Calculations on a neutral nitrogen self-interstitial in ZrWN2 in P-6m2 (supercell of 32 atoms) with HSE06 yield a density of states within about 0.4 eV of the Fermi energy of 0.282 states/eV per atom. Calculations on a neutral Al vacancy in Cu2InAlS2Se2 in C2 (32-atom cell) with LDA (remark: doubtful) yield a total spin moment per cell of 0.496 Bohr magnetons and a largest on-site spin moment of 0.032 Bohr magnetons. With r2SCAN, we obtain for the (100) face of SrRu2GeAs in I4mm (film 8.5 angstroms in thickness) a density of states within about 0.2 eV of the Fermi energy of 0.705 states/eV per atom. Calculations on the neutral sulfur vacancy (site 3 of 4) in HgZn2S3 in Pmm2 (vs. pure elements, 48 atoms/cell) with r2SCAN yield a defect formation enthalpy ΔH_f of 1.91 eV. Calculations on NiI3 in P321 with HSE06 (remark: doubtful) yield a calculated energy band gap of 0.00 eV. Calculations on a scandium substitutional on calcium in calcium tellurate in P2/c (substituted fraction x = 1/8) with HSE06 yield a calculated largest gap near E_F of 3.585 eV and a calculated energy separation between the highest filled and lowest empty states of 0.000 eV. With r2SCAN, we obtain for PtAu3In2 in C2/m a shortest interatomic contact of 2.713 Å. Calculations on Ti4Rh4As3P in P-43m with PBEsol yield a Voigt–Reuss–Hill shear modulus of 61.17 GPa, a Young's modulus E in the Hill approximation of 164.6 GPa, a highest zone-center phonon frequency of the computed cell of 321.3 cm-1, an excess enthalpy over a mechanical mixture of F-43m TiRhAs and F-43m TiRhP of 3.519 meV/atom, a polycrystalline Poisson's ratio ν (Hill average) of 0.345 and a polycrystalline P-wave velocity of 5.939 km s⁻¹.